Calculations on monoclinic ordered Cd0.5Zn0.5SiSbP (#5) with r2SCAN+SOC yield an E_form of -0.10 eV atom⁻¹.

With PET-OMat-S (machine-learned potential), we obtain for orthorhombic Sc3Zr3Ru3CuPt2 (#44) an E_form of -0.70 eV atom⁻¹.

With DFT (PBEsol), we obtain for Hf3ZnAl3Si2 (P-62m) an E_form of -0.50 eV atom⁻¹.

With r2SCAN+rVV10, we obtain for tetragonal V4Rh4Ga2BiSb (#82) an E_form of -0.31 eV atom⁻¹.

Calculations on orthorhombic ordered RhCd0.5Hg1.5 (#65) with r2SCAN+D3(BJ) yield an E_form of 0.03 eV atom⁻¹.

With SCAN, we obtain for monoclinic ordered AgInSe0.5S1.5 (#5) (remark: doubtful: it includes the strain energy of another functional's geometry) an E_form of -0.53 eV atom⁻¹.

With RPA@r2SCAN, we obtain for cubic Ir7Ga (#225) an E_form of -0.10 eV atom⁻¹.

Calculations on monoclinic Na2CuAg3Cl6 (#5) with DFT (r2SCAN) yield an E_form of -1.05 eV atom⁻¹.

Calculations on tetragonal ordered Cs0.25K0.25Rb0.5LiTe (#107) with rev-vdW-DF2 yield an E_form of -1.10 eV atom⁻¹.

Calculations on GaO (Immm) with WC yield an E_form of -1.59 eV atom⁻¹.

Calculations on LaPdAs (P63/mmc) with rev-vdW-DF2 yield an E_form of -1.23 eV atom⁻¹.

With DFT (PBEsol), we obtain for orthorhombic BaPbTi2O6 (#25) an E_form of -2.81 eV atom⁻¹.

With LAK, we obtain for pyrargyrite (silver orthothioantimonite) (remark: doubtful: it includes the strain energy of another functional's geometry) an E_form of -0.31 eV atom⁻¹. Measurements on Ag3SbS3 (R3c) find a formation enthalpy of -141 kJ/mol (298 K, EMF).

Calculations on orthorhombic InGaO3 (#36) with SCAN (remark: doubtful: it includes the strain energy of another functional's geometry) yield an E_form of -1.90 eV atom⁻¹.

With OFR2, we obtain for orthorhombic Ti3W (#38) an E_form of 0.04 eV atom⁻¹.

With DFT (r2SCAN), we obtain for trigonal Sr2CoZnO2Se2 (#156) (remark: not the ground state) an E_form of -1.88 eV atom⁻¹.

With DFT (r2SCAN), we obtain for Zr3HfTi2Ge2Si (Amm2) an E_form of -0.83 eV atom⁻¹.

Calculations on orthorhombic TiCrRu5Ir (#38) with revTPSS (remark: doubtful: it includes the strain energy of another functional's geometry) yield an E_form of -0.12 eV atom⁻¹.

With DFT (PBEsol), we obtain for monoclinic ordered La2In2Se0.5S0.5 (#12) an E_form of -1.13 eV atom⁻¹.

Calculations on orthorhombic Ti5Al (#65) with PET-OMat-S (machine-learned potential) yield an E_form of -0.16 eV atom⁻¹.

Calculations on tetragonal Y3LuCo4C4 (#121) with DFT (r2SCAN) yield an E_form of -0.41 eV atom⁻¹.

With PBEsol+D3, we obtain for rhombohedral HgPbF6 (#148) an E_form of -1.82 eV atom⁻¹.

Calculations on PtRuNi2Si2 (P4mm) with rev-vdW-DF2 yield an E_form of -0.53 eV atom⁻¹.

With r2SCAN+rVV10, we obtain for tetragonal AgAlSiTe4 (#82) an E_form of -0.27 eV atom⁻¹.